Calculated properties

crystal  case  method  mean bond length of N [Å]
tetragonal (P42/nmc) ZrO2 with N on 3.12% of the anion sites and compensating vacancies on 1.56% of the O sites  clamped to the polar phase's (001) plane at -2% biaxial strain, in its own lowest orientation, Zr32O61N2 cell  r2SCAN+rVV10  2.163